* thermal Ir ALD on Ir(111) with (EtCp)Ir(CHD) as the precursor and CH₃OH as the co-reactant, doses: 10 Pa for 2 s then 100 Pa for 10 s, with 5 s purges, chd: 1,3-cyclohexadiene: a mean-field microkinetic model on RPBE//rev-vdW-DF2 (worse than guessing on published processes) (remark: this model missed its lab check; the model has no sink for the precursor's carbon, so any that stays limits growth; no growth of Ir; that may be false, as this functional puts deposition too far uphill) net Ir growth per cycle (100 °C) 0.00 atoms/nm², net Ir growth per cycle (200 °C) 0.00 atoms/nm², net Ir growth per cycle (300 °C) 0.00 atoms/nm², net Ir growth per cycle (400 °C) 0.00 atoms/nm²